{"compound": "orthorhombic ordered Ga0.75Al0.25Sb0.25As0.75", "space_group": "No. 25", "method": "r2SCAN", "lowest optical-branch frequency at the BZ center (negative for an imaginary mode) [cm^-1]": 60.25}
{"compound": "3R graphite (C)", "system": "at 1.5 GPa", "method": "optB88-vdW", "lowest optical-branch frequency at the BZ center (negative for an imaginary mode) [cm^-1]": 854.7}
{"compound": "tetragonal InCr4", "space_group": "No. 87", "method": "HSE06", "lowest optical-branch frequency at the BZ center (negative for an imaginary mode) [cm^-1]": 175.9}
{"compound": "tetragonal NiFeRh4La2B2", "space_group": "No. 139", "method": "r2SCAN", "lowest optical-branch frequency at the BZ center (negative for an imaginary mode) [cm^-1]": 50.83}
{"compound": "tetragonal ordered Ti0.5Zr0.5TaSi", "space_group": "No. 107", "method": "PBEsol", "lowest optical-branch frequency at the BZ center (negative for an imaginary mode) [cm^-1]": 133.2}
{"compound": "monoclinic AuAsO2", "space_group": "No. 11", "method": "r2SCAN", "remark": "doubtful: this method may have relaxed the cell to another structure than the given one", "lowest optical-branch frequency at the BZ center (negative for an imaginary mode) [cm^-1]": 65.92, "average high-frequency dielectric constant": 6.241}
{"compound": "trigonal AlInScN3", "space_group": "No. 156", "system": "-0.75% uniaxial strain along [1-100]", "method": "r2SCAN", "lowest optical-branch frequency at the BZ center (negative for an imaginary mode) [cm^-1]": 135.1, "κl,avg (300 K) [W/(m K)]": 9.321, "κL perpendicular to c at room temperature [W/(m K)]": 9.790, "c-axis lattice thermal conductivity at room temperature [W/(m K)]": 8.383, "directionally averaged lattice thermal conductivity at room temperature without isotope scattering [W/(m K)]": 9.326}
{"compound": "orthorhombic Sc3B4", "space_group": "No. 71", "method": "PET-OMAD-S (machine-learned potential)", "lowest optical-branch frequency at the BZ center (negative for an imaginary mode) [cm^-1]": 183.3}